## diamond cubic Si (space group No. 227), Mo interstitial, neutral, defect concentration 1 × 10²⁰ cm⁻³
HSE06 (partly with r2SCAN force constants) + T-matrix and Boltzmann transport results
remark: the same calculation in r2SCAN missed its lab check; from a small supercell, whose images affect the defect strongly
decrease in the lattice contribution to the thermal conductivity at 300 K: 59 %
additional thermal resistivity at 300 K: 8.2 m K/kW

## cubic BAs (space group F-43m), Cr on B's site, neutral, 3 unpaired electrons, 1e20 defects/cm³
r2SCAN + T-matrix and Boltzmann transport results
remark: this method missed its lab check; leaves out scattering by the defect's spin or reorientation; rough, as an atom is too loosely held to be harmonic
decrease in the lattice contribution to the thermal conductivity at 300 K: 96 %
additional thermal resistivity at 300 K: 15 m K/kW